Ba4Zn2AsP3 (P1, no. 1); SevenNet-0 (machine-learned potential); incompressibility 30 GPa
PtNi3 (R-3m); PBEsol; magnetic moment 0.6 μ_B/atom; vs experiment: Ni0.75Pt0.25 (alloy): saturation moment per atom 0.44 μB
Hg3Zn12S3As2Se10 (Cm, no. 8), dopant pair: middle; r2SCAN (remark: doubtful: the reference from which the result counts may be unsound); E_int of the pair (< 0 for attraction) 0.136 eV
Sc5Ir3 (P63/mcm), neutral Sc-on-Ir antisite, 32-atom cell; HSEsol; density of states within about 0.4 eV of the Fermi energy 0.681 states/eV per atom
Nb7Pt (R-3m, no. 166), Pd incorporated on the Pt sublattice, 1 of 4 replaced; r²SCAN+SOC; density of states within about 0.4 eV of the Fermi energy 0.799 states/eV per atom
ordered Cd0.875Zn0.125S (Imm2, no. 44), neutral Cd vacancy (site 2 of 4), pure-element reservoirs, 32-atom supercell; PBEsol; defect formation energy 2.3 eV
Sr2CuO3 (Immm), Br substituting for O (next to 1 Cu), 1 in 15; WC; density of states within about 0.4 eV of the Fermi energy 0.175 states/eV per atom
FrRuF6 (R-3m, no. 166), (11-20) surface, film 8.1 angstroms in thickness; HISS; ionization potential (IP) 10.7 eV